HfMo2Si2C5 (space group P3m1), on the lattice of TiMo2Si2C5 | r²SCAN+SOC | density of states within about 0.2 eV of the Fermi level 0.332 states/eV per atom
C4Hf2NbV (space group Cmmm), constrained to the VTa2NbC4 lattice | optPBE-vdW | density of states within about 0.2 eV of the Fermi level 0.385 states/eV per atom
Mo2Nb4Ru3 (space group P-3m1) | DFT-r2SCAN (remark: doubtful: the average over energy may be far from the value at the Fermi level itself, and can even change the other way) | density of states within about 0.2 eV of the Fermi level 0.890 states/eV per atom
CGe2PbSi2 (space group P3m1), +2% biaxial strain parallel to (11-20) | WC | density of states within about 0.2 eV of the Fermi level 0.074 states/eV per atom | energy relative to the unstrained cell 8.576 meV/atom | mean in-plane stress, positive in tension 3.175 GPa
AlNbNiRu (space group I-4m2) | DFT-PBEsol | density of states within about 0.2 eV of the Fermi level 0.671 states/eV per atom | mean Fermi velocity 2.322 10⁵ m/s | shear modulus (Hill average) 66.51 GPa | Young's modulus (Hill average) 181.0 GPa | elastic constant C11 254.3 GPa | elastic constant C12 190.7 GPa
PdAuMg (space group I4mm) | DFT-PBEsol | density of states within about 0.2 eV of the Fermi level 0.340 states/eV per atom | mean Fermi velocity 7.967 10⁵ m/s | Drude plasma energy (mean over directions) 6.360 eV | Drude plasma energy (in the basal plane) 6.007 eV | Drude plasma energy (along c) 7.014 eV | resistivity times mean free path, ρλ (mean over directions) 10.90 10⁻¹⁶ Ω m²
MoS3Sn2Te3 (space group P3m1) | optB86b-vdW | density of states within about 0.2 eV of the Fermi level 0.502 states/eV per atom
MoW3 (space group P2/m) | r²SCAN+D3(BJ)-ATM | density of states within about 0.2 eV of the Fermi level 0.427 states/eV per atom | mean Fermi velocity 7.982 10⁵ m/s | Drude plasma energy (mean over directions) 7.662 eV | resistivity times mean free path, ρλ (mean over directions) 8.060 10⁻¹⁶ Ω m²
AgTeF6 (space group Fm-3m), +2.4% biaxial strain in the (111) plane, other dimensions held | DFT-HSE06 | density of states within about 0.2 eV of the Fermi level 0.243 states/eV per atom | energy relative to the unstrained cell 3.750 meV/atom | mean in-plane stress, positive in tension 1.063 GPa
Hf3S3Se2Te (space group P3m1) | LDA (VWN) | density of states within about 0.2 eV of the Fermi level 0.180 states/eV per atom
Nb3W (space group Pm-3n), +3.38% shear deformation between [001] and [110] | MN12-SX | density of states within about 0.2 eV of the Fermi level 0.861 states/eV per atom
CuV (space group Pm-3m) | rSCAN | density of states within about 0.2 eV of the Fermi level 0.790 states/eV per atom | mean Fermi velocity 2.235 10⁵ m/s
ScCuSn (space group P63mc) | r²SCAN-L | density of states within about 0.2 eV of the Fermi level 0.187 states/eV per atom
platinum ditelluride (space group I4/mmm) | DFT-HSE06 | density of states within about 0.2 eV of the Fermi level 0.563 states/eV per atom
Nb2Ru (space group I4/mmm) | DFT-HSE06 | density of states within about 0.2 eV of the Fermi level 0.560 states/eV per atom | mean Fermi velocity 5.475 10⁵ m/s | shear modulus (Hill average) 71.52 GPa | Young's modulus (Hill average) 195.1 GPa | elastic constant C11 338.1 GPa | elastic constant C12 245.5 GPa
MoS4Se2V2 (space group P-3m1) | vdW-DF2 | density of states within about 0.2 eV of the Fermi level 0.641 states/eV per atom | spin polarisation near the Fermi level 46.81 % | largest spin moment on one atom 1.114 μB
Ga3Sn (space group Pm-3m) | DFT-r2SCAN (remark: doubtful) | density of states within about 0.2 eV of the Fermi level 0.348 states/eV per atom | mean Fermi velocity 14.04 10⁵ m/s
Al2HfPt4Y (space group P-6m2) | DFT-r2SCAN | density of states within about 0.2 eV of the Fermi level 0.514 states/eV per atom
Ni4RhTa (space group F-43m), -1.5% biaxial strain parallel to (001) | DFT-HSE06 | density of states within about 0.2 eV of the Fermi level 0.615 states/eV per atom | energy relative to the unstrained cell 7.276 meV/atom | mean in-plane stress, positive in tension -6.771 GPa
Cu2GeLa2Mg2Si3 (space group C2) | vdW-DF-cx | density of states within about 0.2 eV of the Fermi level 0.406 states/eV per atom
MgPtTiZn (space group F-43m) | DFT-HSE06 | density of states within about 0.2 eV of the Fermi level 0.375 states/eV per atom | mean Fermi velocity 3.557 10⁵ m/s | shear modulus (Hill average) 55.57 GPa | Young's modulus (Hill average) 146.1 GPa | elastic constant C11 167.1 GPa | elastic constant C12 113.6 GPa
Al2CuPt4Zn (space group Cmmm) | DFT-PBEsol | density of states within about 0.2 eV of the Fermi level 0.212 states/eV per atom | shear modulus (Hill average) 87.40 GPa | Young's modulus (Hill average) 230.9 GPa | Poisson's ratio (Hill average) 0.321 | longitudinal speed of sound in a polycrystal 4.789 km/s | transverse speed of sound in a polycrystal 2.459 km/s
NbPd4 (space group I4/m), -1.5% biaxial strain parallel to (001) | r²SCAN-L | density of states within about 0.2 eV of the Fermi level 0.791 states/eV per atom | energy relative to the unstrained cell 4.177 meV/atom | mean in-plane stress, positive in tension -2.884 GPa
AuScY (space group I4mm) | DFT-HSE06 | density of states within about 0.2 eV of the Fermi level 0.617 states/eV per atom | mean Fermi velocity 4.001 10⁵ m/s